Calculated properties

In$_4$SnTe$_7$ (#164) was studied in LDA, where its N(E) within ~0.4 eV of E$_F$ equals 0.390 states/eV per atom. CTiV (P-3m1) (4 + 4 superlattice) was studied in LDA, where its N(E) within ~0.4 eV of E$_F$ equals 0.812 states/eV per atom.